First-principles data

gaseous Ti(NMe2)3(SMe)⁻, doublet, anion of: tris(dimethylamido)(methanethiolato)titanium / ωB97X-D3(BJ) / min. Ti-N distance (centre to ligand): 1.969 Å / maximum centre-to-ligand Ti–N distance: 1.981 Å / internuclear separation R(Ti–S): 2.413 Å / smallest angle between two Ti–N bonds at the same Ti atom: 108 deg / widest angle at titanium between two Ti–N bonds: 112 deg / θ_min(N–Ti–S): 107 deg